| Compound | Space group | System | Functional | Surface formation energy [J/m²] |
|---|---|---|---|---|
| CuAl2-type NiTa2(332) surface | - | NSP calculation | r²SCAN | 2.9 |
| Be3ZnTe4(230) surface | Pmn2_1 | - | r²SCAN | 0.3 |
| MgGa3GeN5 | C2221 | (510) surface | r²SCAN | 2.0 |
| PtCoP4(100) surface | P2_1/c | NSP calculation | r²SCAN | 1.2 |